the aqueous cleavage of the Si-Si bond of Si(OH)3-Si(GeH3)3 (a cluster model of SiGe) by water, 3 further explicit waters, in pure water, direct path with no adduct by B3LYP-D4/C-PCM (remark: this method missed its lab check) => ΔG at 25 °C from the lower to the upper of the two points defining the ωB97M-V barrier 99.5 kJ mol⁻¹